Task: estimate the HSE06 result for chalcopyrite Ga2AsP (I-42d).
Answer: calculated VBM–CBM gap 2.05 eV
Experimentally, GaP0.5As0.5 (alloy, F-43m) has a band gap of 2.05 eV.